Relaxed structures from a DFT study of interstitial H near the interface of Si3N4 on Si(111)

They can include metastable forms and reference structures, such as a clean host or a free molecule. Learned potentials proposed many of the starting structures, and made any amorphous part.

A periodic cell (H26N83Si172, charge +1), relaxed in r2SCAN:
281
Lattice="11.5491 0 0 0 13.3358 0 -0.9832 0.6514 26.3475" pbc="T T T"
Si 7.442 6.514 0.426
Si 3.627 6.59 0.45
Si 11.13 6.69 0.447
Si 1.552 3.329 0.506
Si 1.738 10.259 0.645
Si 11.191 0.312 0.723
Si 5.247 3.554 0.692
Si 5.747 10.234 0.696
Si 3.481 0.195 0.768
Si 9.32 10.232 0.914
Si 9.31 3.393 0.99
Si 7.49 0.179 1.14
Si 1.577 5.608 1.179
H 3.208 7.955 1.176
Si 11.317 9.002 1.266
Si 7.485 8.841 1.385
Si 5.502 5.718 1.528
Si 1.546 12.448 1.506
Si 3.451 2.381 1.599
Si 7.233 2.466 1.6
Si 9.318 5.67 1.593
Si 3.693 9.417 1.585
Si 5.453 12.42 1.561
Si 11.264 2.393 1.734
Si 9.422 12.408 1.805
Si 1.668 5.696 3.671
Si 11.315 9.031 3.72
Si 7.447 8.996 3.791
Si 3.539 2.391 3.936
Si 7.368 2.433 3.941
Si 9.343 5.728 3.93
Si 5.496 5.756 3.896
Si 3.631 9.101 3.904
Si 1.615 12.413 3.879
Si 5.484 12.426 3.903
Si 11.286 2.391 4.039
Si 9.417 12.402 4.085
Si 1.675 7.917 4.537
Si 3.555 4.624 4.643
Si 9.392 7.961 4.625
Si 7.416 11.259 4.61
Si 5.474 1.302 4.724
Si 7.409 4.638 4.715
Si 11.304 4.642 4.655
Si 5.53 7.966 4.684
Si 11.321 11.222 4.697
Si 3.563 11.325 4.658
Si 1.65 1.269 4.766
Si 9.31 1.316 4.756
Si 1.688 7.917 6.936
Si -0.263 4.62 7.022
Si 3.581 4.611 7.03
Si 5.512 7.964 7.038
Si 9.373 7.953 6.989
Si -0.241 11.28 7.034
Si 3.583 11.299 6.993
Si 7.406 11.286 6.985
Si 1.665 1.282 7.108
Si 5.505 1.299 7.072
Si 9.325 1.292 7.104
Si 7.435 4.628 7.059
Si 1.68 10.152 7.726
Si 9.345 10.184 7.72
Si -0.243 6.837 7.762
Si 3.598 6.819 7.806
Si 7.433 6.851 7.798
Si 5.493 10.195 7.809
Si 3.601 13.491 7.823
Si 1.645 3.523 7.856
Si 5.524 3.523 7.868
Si 9.35 3.508 7.868
Si -0.276 13.521 7.851
Si 7.396 13.497 7.878
Si 1.684 10.183 10.048
Si 9.346 10.184 10.041
Si -0.236 6.824 10.11
Si 7.413 6.836 10.147
Si 1.639 3.527 10.231
Si 9.34 3.484 10.245
Si 3.623 6.792 10.175
Si 5.493 10.194 10.172
Si 3.626 13.473 10.151
Si -0.265 13.555 10.221
Si 5.564 3.518 10.254
Si 7.394 13.489 10.271
Si -0.258 9.082 10.718
Si 3.604 2.369 10.836
Si 3.554 9.03 10.841
Si 7.442 9.07 10.845
Si 9.352 5.744 10.873
Si 1.685 12.399 10.88
Si 9.364 12.37 10.89
Si 1.679 5.762 11.012
Si -0.285 2.448 11.12
Si 5.545 5.73 11.112
Si 5.469 12.366 11.124
Si 7.44 2.355 11.17
Si -0.279 9.084 13.005
Si 3.601 2.357 13.129
Si 9.353 5.811 13.192
Si 3.475 9.051 13.152
Si 7.397 9.086 13.162
Si 9.378 12.347 13.211
Si 1.668 12.456 13.214
Si 1.776 5.811 13.4
Si 7.467 2.313 13.646
Si -0.3 2.578 13.553
Si 5.591 5.739 13.556
Si 5.401 12.321 13.563
Si 9.363 8.052 13.877
Si -0.201 11.256 13.887
Si 1.659 1.369 14.025
Si 5.433 8.094 14.001
Si 7.449 11.249 14.031
Si 3.639 4.483 14.086
Si 1.529 8.066 14.075
Si -0.253 5.04 14.198
Si 3.386 11.129 14.174
Si 9.535 1.072 14.291
Si 5.311 1.217 14.335
Si 7.631 4.664 14.339
H 7.636 11.04 15.5
N 9.68 8.229 15.595
N 5.386 8.698 15.624
N 0.15 11.225 15.627
N 1.943 1.455 15.735
N 3.524 3.879 15.688
H 7.092 2.153 15.787
N -0.543 5.877 15.814
N 1.039 8.434 15.798
N 3.001 10.46 15.815
N 9.852 13.588 15.85
N 8.085 4.822 16.036
H 9.367 9.121 15.97
N 4.771 1.234 16.067
H 6.139 8.352 16.216
Si 3.332 2.242 16.31
Si -0.422 7.62 16.311
Si 1.331 10.11 16.322
H 1.531 0.771 16.375
H -0.309 3.172 16.639
Si 9.716 5.014 16.627
Si 4.303 9.576 16.624
Si -0.579 12.403 16.655
N 7.151 2.256 16.8
N 10.266 3.387 16.823
Si 8.767 13.361 17.186
Si 7.098 3.948 17.257
Si 4.02 4.397 17.273
N 7.045 13.015 17.26
Si 5.943 1.155 17.367
N 5.624 4.624 17.509
H 3.223 7.636 17.503
H 8.185 7.851 17.533
H 3.521 12.442 17.577
H 1.985 5.428 17.666
N 5.224 10.574 17.671
N 9.675 11.909 17.658
N 0.654 13.059 17.73
N 3.658 8.51 17.789
N 3.249 2.874 17.89
N 2.927 5.53 18.032
N 10.845 8.157 18.047
N 1 10.404 18.024
Si 6.617 11.507 18.029
H 0.32 0.565 18.195
N 9.589 5.804 18.156
Si 9.64 2.718 18.26
N 9.388 1.045 18.42
Si 9.281 7.429 18.395
N 7.857 10.364 18.526
N 3.225 12.166 18.509
N 8.17 3.612 18.634
Si 1.56 11.941 18.708
H 10.162 5.397 18.887
N 5.135 1.435 19.013
Si 0.093 9.34 19.036
H 0.166 3.515 19.116
Si 9.252 11.217 19.131
Si 4.46 11.158 19.168
Si 4.441 8.377 19.293
Si 3.76 2.547 19.446
N -0.59 2.904 19.398
N 6.134 8.119 19.363
H 7.342 1.073 19.544
N 5.893 12.068 19.48
Si 3.078 5.571 19.739
Si 7.351 9.258 19.674
Si 8.706 0.67 19.932
H 1.636 1.715 19.906
N 8.482 7.778 19.991
N 10.353 10.161 20.006
N 3.714 7.118 20.143
Si 7.794 4.183 20.165
Si 5.591 13.586 20.166
N 4.06 4.152 20.27
N 6.605 5.417 20.282
N 4.134 9.814 20.259
N 8.607 12.332 20.31
N 1.187 8.999 20.357
N 1.513 11.967 20.444
N 2.436 1.96 20.485
N 1.525 6.104 20.531
Si 6.834 7.016 20.457
Si 2.207 7.685 20.819
H 9.089 7.878 20.812
N 9.29 4.524 20.929
Si 10.385 3.163 20.968
N 9.187 1.821 21.145
N 6.781 3.244 21.232
Si 5.505 4.41 21.211
N 7.211 9.94 21.214
N 4.38 12.968 21.271
Si 1.369 10.49 21.369
N 6.581 0.659 21.566
Si 2.778 12.508 21.615
Si 7.752 11.556 21.708
N 0.335 3.905 21.781
Si 10.222 10.109 21.78
Si 0.671 5.566 21.899
Si 7.624 1.964 21.961
Si 3.78 9.649 22.025
N 6.532 7.359 22.133
Si 2.071 1.942 22.194
N 2.75 10.932 22.338
N 2.742 8.254 22.368
Si 9.433 5.036 22.517
N -0.829 6.202 22.526
Si 6.611 8.979 22.54
N 0.158 10.439 22.522
N 9.13 11.173 22.603
Si 5.501 13.149 22.571
N 9.619 8.7 22.756
N 2.423 13.662 22.774
N 5.176 4.996 22.86
N 6.542 11.9 23.008
H 2.639 5.515 23.061
N 5.087 9.553 23.063
N 0.597 1.908 23.185
N 3.334 2.683 23.227
N 8.054 5.508 23.308
N 1.708 5.877 23.279
N 9.953 3.631 23.424
Si 6.454 6.115 23.365
Si 0.094 3.511 23.481
Si 10.491 7.479 23.642
N 7.827 1.902 23.661
Si 1.979 7.546 23.75
Si 8.914 9.925 23.788
Si 3.301 1.072 24.02
Si 4.388 3.842 23.978
N 4.972 13.925 24.017
N 0.437 8.207 24.139
N 7.296 9.535 24.082
Si 5.955 10.66 24.06
Si 0.204 9.948 24.176
Si 6.366 1.554 24.552
Si 9.123 2.672 24.583
N 5.651 3.04 24.839
Si 0.585 1.693 24.89
N 10.184 10.175 24.908
Si 8.351 5.703 24.986
H 3.952 7.811 24.958
H 2.038 11.205 24.976
H 6.368 3.712 25.11
N 6.722 6.447 25.138
N 9.675 6.882 25.119
N 0.635 3.474 25.164
N 2.967 7.669 25.16
H 4.948 12.276 25.196
N 10.346 1.465 25.349
H 2.813 4.959 25.323
N 1.149 10.827 25.278
H 10.141 11.115 25.284
N 2.165 0.987 25.38
N 3.753 4.583 25.382
N 5.068 11.274 25.366
N 8.528 4.041 25.594
H 7.657 13.337 25.585
H 8.143 11.279 25.829
N 7.071 0.781 25.858

A periodic cell (H26N83Si172, net moment 1 μB), relaxed in r2SCAN:
281
Lattice="11.5491 0 0 0 13.3358 0 -0.9832 0.6514 26.3475" pbc="T T T"
Si 11.144 6.394 0.358
Si 7.458 6.507 0.413
Si 1.636 3.375 0.491
Si 3.62 6.948 0.547
Si 11.238 0.326 0.738
Si 5.283 3.646 0.693
H 11.149 7.935 0.724
Si 5.719 10.209 0.715
Si 1.875 10.295 0.655
Si 3.533 0.235 0.778
Si 9.32 3.335 0.996
Si 9.315 10.352 0.957
Si 7.472 0.214 1.156
Si 1.693 5.663 1.176
Si 7.528 8.866 1.37
Si 3.712 9.119 1.45
Si 5.465 5.807 1.507
Si 11.404 9.473 1.54
Si 1.617 12.471 1.509
Si 3.521 2.417 1.574
Si 7.231 2.487 1.607
Si 9.304 5.6 1.571
Si 5.477 12.406 1.552
Si 11.335 2.426 1.715
Si 9.423 12.503 1.837
Si 1.683 5.721 3.659
Si 7.477 9.016 3.78
Si 3.662 9.086 3.811
Si 3.577 2.424 3.918
Si 7.396 2.458 3.944
Si 9.385 5.748 3.908
Si 5.535 5.785 3.874
Si 11.363 9.132 3.859
Si 1.655 12.434 3.881
Si 5.501 12.439 3.892
Si 11.321 2.407 4.025
Si 9.433 12.436 4.112
Si 1.725 7.936 4.544
Si 3.588 4.659 4.626
Si 11.336 4.655 4.648
Si 9.421 7.985 4.62
Si 3.592 11.301 4.619
Si 7.435 11.279 4.609
Si 5.5 1.319 4.715
Si 7.443 4.669 4.703
Si 5.551 7.988 4.668
Si 1.691 1.294 4.753
Si 9.34 1.349 4.761
Si 11.35 11.305 4.769
Si 1.715 7.936 6.937
Si -0.239 4.636 7.015
Si 3.607 4.633 7.016
Si 7.459 4.649 7.049
Si 5.536 7.984 7.024
Si 9.398 7.969 6.985
Si 3.608 11.3 6.962
Si 7.427 11.302 6.982
Si 1.695 1.304 7.099
Si 5.527 1.313 7.063
Si 9.35 1.318 7.109
Si -0.218 11.333 7.089
Si 1.706 10.172 7.728
Si 9.367 10.202 7.721
Si 1.672 3.543 7.85
Si 3.625 6.837 7.804
Si -0.218 6.852 7.758
Si 7.453 6.87 7.794
Si 5.513 10.208 7.805
Si 3.624 13.494 7.804
Si -0.248 0.231 7.88
Si 5.547 3.539 7.857
Si 9.372 3.532 7.869
Si 7.42 13.513 7.872
Si 1.706 10.191 10.049
Si 9.363 10.192 10.042
Si -0.217 6.831 10.106
Si 7.43 6.845 10.143
Si 3.644 13.475 10.136
Si 1.659 3.536 10.227
Si 5.582 3.525 10.245
Si 9.358 3.497 10.245
Si 3.643 6.8 10.173
Si 5.51 10.201 10.168
Si -0.243 13.579 10.24
Si 7.412 13.497 10.265
Si -0.239 9.089 10.717
Si 3.622 2.372 10.828
Si 3.573 9.037 10.844
Si 7.457 9.077 10.846
Si 9.369 5.755 10.874
Si 1.705 12.407 10.882
Si 9.384 12.38 10.889
Si 1.698 5.77 11.011
Si -0.268 2.466 11.132
Si 5.563 5.735 11.111
Si 5.485 12.372 11.119
Si 7.457 2.361 11.165
Si -0.267 9.08 13.003
Si 3.609 2.349 13.123
Si 9.365 5.808 13.192
Si 3.487 9.045 13.155
Si 7.406 9.082 13.163
Si 9.391 12.344 13.209
Si 1.681 12.449 13.216
Si 1.784 5.805 13.401
Si 7.476 2.307 13.642
Si -0.292 2.578 13.562
Si 5.603 5.732 13.556
Si 5.411 12.316 13.559
Si 9.373 8.049 13.876
Si -0.19 11.25 13.889
Si 1.666 1.362 14.024
Si 5.443 8.086 14.004
Si 7.461 11.246 14.028
Si 3.648 4.475 14.084
Si 1.538 8.059 14.077
Si -0.244 5.033 14.204
Si 3.396 11.121 14.18
Si 9.543 1.064 14.297
Si 5.318 1.21 14.331
Si 7.644 4.655 14.337
H 7.648 11.038 15.497
N 9.688 8.22 15.594
N 5.391 8.685 15.629
N 0.157 11.215 15.629
N 1.947 1.441 15.735
N 3.529 3.863 15.684
H 7.095 2.121 15.781
N -0.537 5.863 15.823
N 1.044 8.422 15.801
N 3.005 10.447 15.82
N 9.854 13.571 15.855
N 8.099 4.799 16.035
H 9.374 9.11 15.974
N 4.775 1.219 16.063
H 6.142 8.338 16.224
Si 3.337 2.226 16.307
Si -0.417 7.607 16.314
Si 1.334 10.098 16.327
H 1.537 0.754 16.373
Si 9.727 4.992 16.637
Si 4.303 9.558 16.629
H -0.297 3.152 16.651
Si -0.577 12.386 16.662
N 7.158 2.227 16.794
N 10.278 3.365 16.832
Si 7.107 3.921 17.249
Si 8.765 13.337 17.187
Si 4.028 4.378 17.269
N 7.043 12.99 17.259
Si 5.944 1.132 17.366
N 5.634 4.598 17.497
H 3.226 7.614 17.506
H 8.197 7.831 17.531
H 3.515 12.415 17.586
H 1.997 5.415 17.656
N 5.221 10.554 17.678
N 9.674 11.884 17.658
N 0.653 13.042 17.74
N 3.657 8.49 17.792
N 3.252 2.857 17.886
N 2.938 5.515 18.023
N 10.847 8.138 18.047
N 0.996 10.386 18.028
Si 6.615 11.484 18.033
H 0.32 0.548 18.204
N 9.591 5.781 18.165
Si 9.645 2.688 18.263
N 9.385 1.016 18.422
Si 9.286 7.406 18.401
N 7.855 10.339 18.526
N 3.222 12.143 18.52
N 8.174 3.584 18.627
Si 1.556 11.921 18.72
H 10.107 5.351 18.925
N 5.132 1.41 19.008
Si 0.093 9.319 19.041
H 0.166 3.48 19.129
Si 9.251 11.191 19.134
Si 4.458 11.136 19.18
Si 4.441 8.356 19.297
Si 3.757 2.528 19.444
N -0.586 2.859 19.403
N 6.134 8.094 19.36
H 7.34 1.047 19.541
N 5.893 12.046 19.48
Si 3.08 5.552 19.733
Si 7.349 9.233 19.675
Si 8.7 0.64 19.935
H 1.643 1.676 19.917
N 8.482 7.753 19.991
N 10.349 10.134 20.009
N 3.716 7.096 20.144
Si 7.789 4.149 20.158
Si 5.583 13.562 20.166
N 4.061 4.132 20.258
N 6.607 5.39 20.276
N 4.132 9.791 20.265
N 8.603 12.304 20.311
N 1.187 8.976 20.357
N 2.44 1.945 20.489
N 1.526 6.079 20.513
Si 6.833 6.989 20.457
N 1.503 11.943 20.455
Si 2.205 7.659 20.821
H 9.086 7.852 20.816
N 9.288 4.478 20.913
Si 10.386 3.123 20.974
N 9.182 1.786 21.148
N 6.773 3.21 21.218
Si 5.503 4.384 21.206
N 7.205 9.914 21.214
N 4.373 12.933 21.265
Si 1.36 10.462 21.384
N 6.572 0.632 21.561
Si 2.771 12.486 21.626
Si 7.75 11.526 21.713
N 0.333 3.878 21.771
Si 10.214 10.075 21.788
Si 0.656 5.541 21.872
Si 7.616 1.936 21.961
Si 3.771 9.621 22.035
N 6.533 7.337 22.129
Si 2.072 1.932 22.204
N 2.744 10.908 22.344
N 2.732 8.226 22.37
Si 9.423 5.002 22.499
N 10.696 6.188 22.454
Si 6.607 8.955 22.546
N 0.149 10.398 22.532
N 9.125 11.142 22.607
Si 5.496 13.118 22.569
N 5.165 4.972 22.843
N 9.6 8.668 22.757
N 2.427 13.65 22.776
N 6.538 11.871 23.003
H 2.582 5.438 23.097
N 5.081 9.527 23.068
N 0.601 1.899 23.192
N 3.333 2.674 23.237
N 8.015 5.423 23.269
N 1.666 5.853 23.268
N 9.958 3.612 23.423
Si 6.442 6.086 23.356
Si 0.105 3.508 23.487
Si 10.486 7.43 23.61
N 7.82 1.873 23.657
Si 1.968 7.514 23.761
Si 8.909 9.896 23.801
Si 3.307 1.06 24.027
Si 4.387 3.841 23.986
N 4.972 13.892 24.009
N 0.417 8.166 24.131
N 7.289 9.514 24.085
Si 5.949 10.638 24.069
Si 0.181 9.909 24.197
Si 6.363 1.518 24.556
Si 9.127 2.636 24.58
Si 0.598 1.693 24.901
N 5.603 2.979 24.851
Si 8.325 5.609 24.946
H 3.903 7.972 24.934
N 10.167 10.106 24.925
H 2.004 11.209 24.908
N 9.698 6.708 25.036
N 6.737 6.421 25.119
N 0.65 3.472 25.162
H 6.281 3.652 25.204
N 2.963 7.65 25.152
H 4.955 12.25 25.209
H 3.364 5.568 25.291
N 1.132 10.828 25.259
N 2.18 0.988 25.388
N 10.358 1.453 25.351
N 3.872 4.694 25.372
H 10.125 11.007 25.383
N 5.072 11.249 25.375
N 8.502 3.976 25.592
H 7.671 13.336 25.631
N 7.072 0.779 25.875
H 8.223 11.355 25.85

A periodic cell (H26N83Si172, charge +1), relaxed in r2SCAN:
281
Lattice="11.5491 0 0 0 13.3358 0 -0.9832 0.6514 26.3475" pbc="T T T"
Si 11.171 6.331 0.396
Si 7.448 6.51 0.414
Si 1.635 3.364 0.483
Si 3.651 6.951 0.538
Si 1.874 10.273 0.637
Si 11.232 0.329 0.73
Si 5.28 3.626 0.684
Si 5.712 10.218 0.706
Si 3.52 0.209 0.766
H 11.185 7.931 0.797
Si 9.276 10.349 0.929
Si 9.329 3.342 0.996
Si 7.476 0.216 1.143
Si 1.737 5.657 1.185
Si 7.503 8.861 1.38
Si 5.466 5.784 1.517
Si 3.714 9.113 1.454
Si 11.363 9.403 1.456
Si 1.596 12.457 1.515
Si 3.513 2.397 1.578
Si 7.236 2.492 1.614
Si 9.291 5.616 1.596
Si 5.475 12.411 1.552
Si 11.335 2.426 1.72
Si 9.423 12.504 1.831
Si 1.685 5.71 3.675
Si 7.464 9.01 3.786
Si 3.659 9.08 3.815
Si 11.347 9.088 3.832
Si 3.574 2.411 3.921
Si 9.377 5.733 3.934
Si 5.532 5.772 3.882
Si 1.656 12.427 3.885
Si 5.499 12.434 3.892
Si 7.393 2.445 3.95
Si 11.317 2.397 4.029
Si 9.428 12.425 4.106
Si 1.724 7.927 4.544
Si 3.588 4.643 4.635
Si 9.4 7.973 4.627
Si 3.591 11.293 4.623
Si 7.43 11.271 4.612
Si 5.497 1.309 4.723
Si 11.334 4.643 4.658
Si 7.432 4.652 4.718
Si 5.544 7.976 4.675
Si 11.347 11.287 4.744
Si 1.686 1.287 4.759
Si 9.336 1.338 4.765
Si 1.709 7.924 6.94
Si -0.242 4.624 7.025
Si 3.602 4.619 7.024
Si 5.531 7.973 7.03
Si 9.392 7.956 6.993
Si 3.605 11.29 6.966
Si 7.423 11.292 6.986
Si 1.692 1.29 7.103
Si 5.523 1.303 7.07
Si 9.347 1.305 7.111
Si 7.455 4.636 7.061
Si -0.221 11.303 7.072
Si 1.704 10.159 7.728
Si 9.361 10.19 7.723
Si -0.222 6.841 7.762
Si 3.62 6.825 7.806
Si 7.447 6.858 7.798
Si 5.51 10.199 7.808
Si 3.621 13.483 7.809
Si -0.253 0.208 7.867
Si 1.668 3.529 7.855
Si 5.543 3.527 7.865
Si 9.369 3.518 7.874
Si 7.416 13.503 7.876
Si 1.702 10.183 10.05
Si 9.36 10.183 10.044
Si -0.22 6.824 10.11
Si 7.427 6.837 10.147
Si 3.641 13.467 10.141
Si 1.656 3.527 10.231
Si 9.356 3.487 10.249
Si 3.639 6.792 10.175
Si 5.507 10.194 10.171
Si -0.247 13.563 10.232
Si 5.579 3.517 10.252
Si 7.409 13.489 10.269
Si -0.242 9.081 10.717
Si 3.62 2.364 10.831
Si 3.57 9.029 10.843
Si 7.454 9.07 10.847
Si 9.366 5.746 10.874
Si 1.702 12.398 10.881
Si 9.38 12.371 10.889
Si 1.695 5.761 11.012
Si -0.27 2.453 11.127
Si 5.559 5.728 11.112
Si 5.483 12.365 11.122
Si 7.454 2.354 11.169
Si -0.268 9.077 13.004
Si 3.609 2.347 13.125
Si 9.363 5.805 13.192
Si 3.485 9.044 13.155
Si 7.405 9.079 13.164
Si 9.389 12.34 13.21
Si 1.678 12.447 13.216
Si 1.785 5.804 13.4
Si 7.475 2.304 13.645
Si -0.292 2.573 13.559
Si 5.601 5.731 13.557
Si 5.41 12.314 13.562
Si 9.372 8.046 13.875
Si -0.192 11.248 13.888
Si 1.667 1.36 14.023
Si 5.441 8.085 14.004
Si 7.459 11.243 14.029
Si 3.648 4.473 14.083
Si 1.537 8.058 14.077
Si -0.244 5.031 14.199
Si 3.394 11.12 14.178
Si 9.543 1.062 14.295
Si 5.319 1.209 14.332
Si 7.64 4.654 14.336
H 7.648 11.036 15.498
N 9.687 8.219 15.593
N 5.391 8.687 15.628
N 0.156 11.215 15.628
N 1.948 1.442 15.733
N 3.529 3.865 15.684
H 7.098 2.129 15.783
N -0.536 5.864 15.817
N 1.045 8.423 15.8
N 3.005 10.449 15.818
N 9.855 13.573 15.853
N 8.094 4.806 16.034
H 9.375 9.11 15.97
N 4.776 1.221 16.063
H 6.143 8.341 16.222
Si 3.337 2.229 16.307
Si -0.417 7.607 16.311
Si 1.335 10.099 16.325
H 1.54 0.753 16.37
H -0.301 3.155 16.642
Si 9.724 4.997 16.628
Si 4.305 9.562 16.627
Si -0.575 12.389 16.66
N 7.158 2.235 16.795
N 10.274 3.369 16.821
Si 7.104 3.929 17.25
Si 8.768 13.341 17.186
Si 4.026 4.382 17.269
N 7.046 12.996 17.26
Si 5.946 1.137 17.365
N 5.631 4.605 17.503
H 3.224 7.621 17.505
H 8.19 7.831 17.529
H 3.518 12.424 17.586
H 1.994 5.417 17.659
N 5.223 10.558 17.677
N 9.678 11.89 17.66
N 0.656 13.044 17.736
N 3.657 8.496 17.791
N 3.253 2.86 17.886
N 2.934 5.518 18.025
N 10.846 8.141 18.046
N 0.998 10.389 18.027
Si 6.617 11.489 18.031
H 0.326 0.554 18.196
N 9.593 5.785 18.158
Si 9.643 2.696 18.255
N 9.388 1.024 18.42
Si 9.284 7.41 18.394
N 7.858 10.346 18.528
N 3.224 12.149 18.519
N 8.174 3.592 18.627
Si 1.558 11.925 18.715
H 10.159 5.376 18.893
N 5.135 1.416 19.009
Si 0.093 9.322 19.039
H 0.173 3.485 19.113
Si 9.254 11.197 19.134
Si 4.46 11.142 19.176
Si 4.44 8.362 19.295
Si 3.76 2.532 19.442
N -0.585 2.876 19.393
N 6.134 8.103 19.361
H 7.345 1.053 19.546
N 5.896 12.05 19.482
Si 3.081 5.556 19.733
Si 7.352 9.24 19.675
Si 8.708 0.648 19.933
H 1.643 1.686 19.912
N 8.482 7.758 19.989
N 10.349 10.136 20.011
N 3.716 7.101 20.144
Si 7.793 4.161 20.156
Si 5.587 13.568 20.164
N 4.061 4.136 20.262
N 6.608 5.399 20.278
N 4.133 9.797 20.265
N 8.61 12.311 20.315
N 1.187 8.98 20.357
N 2.441 1.948 20.487
N 1.527 6.085 20.52
Si 6.834 6.998 20.453
N 1.505 11.948 20.452
Si 2.207 7.665 20.82
H 9.09 7.853 20.808
N 9.29 4.492 20.92
Si 10.389 3.136 20.961
N 9.189 1.798 21.146
N 6.778 3.221 21.218
Si 5.506 4.39 21.202
N 7.214 9.92 21.217
N 4.376 12.94 21.266
Si 1.363 10.468 21.377
N 6.574 0.641 21.563
Si 2.774 12.49 21.62
Si 7.755 11.534 21.712
N 0.332 3.886 21.774
Si 10.215 10.08 21.787
Si 0.664 5.548 21.881
Si 7.62 1.945 21.955
Si 3.774 9.63 22.03
N 6.533 7.344 22.13
Si 2.073 1.934 22.198
N 2.745 10.914 22.344
N 2.734 8.235 22.37
Si 9.429 5.01 22.505
N 10.707 6.19 22.486
Si 6.609 8.962 22.545
N 0.152 10.402 22.529
N 9.13 11.146 22.611
Si 5.499 13.123 22.566
N 5.174 4.974 22.847
N 9.607 8.671 22.774
N 2.426 13.653 22.773
N 6.544 11.879 23.006
H 2.597 5.457 23.096
N 5.083 9.535 23.068
N 0.598 1.899 23.187
N 3.331 2.677 23.238
N 8.031 5.456 23.283
N 1.678 5.861 23.276
N 9.959 3.626 23.436
Si 6.444 6.096 23.352
Si 0.103 3.507 23.482
Si 10.498 7.443 23.623
N 7.818 1.889 23.655
Si 1.978 7.524 23.76
Si 8.911 9.904 23.803
Si 3.308 1.062 24.02
Si 4.387 3.844 23.983
N 4.972 13.895 24.01
N 0.426 8.178 24.15
N 7.291 9.519 24.091
Si 5.952 10.645 24.065
Si 0.188 9.921 24.188
Si 6.361 1.525 24.548
Si 9.123 2.646 24.578
Si 0.597 1.691 24.892
N 5.598 2.981 24.86
H 3.918 7.985 24.921
N 10.173 10.135 24.935
H 2.012 11.225 24.898
Si 8.317 5.629 24.958
N 6.732 6.432 25.125
N 9.696 6.756 25.087
N 2.982 7.659 25.148
N 0.654 3.47 25.159
H 6.279 3.656 25.204
N 1.14 10.843 25.249
H 4.952 12.258 25.202
H 3.365 5.57 25.292
H 10.139 11.075 25.314
N 2.175 0.98 25.382
N 10.356 1.457 25.35
N 3.869 4.694 25.372
N 5.074 11.257 25.373
N 8.504 3.994 25.596
H 7.673 13.342 25.614
H 8.186 11.356 25.826
N 7.077 0.785 25.866
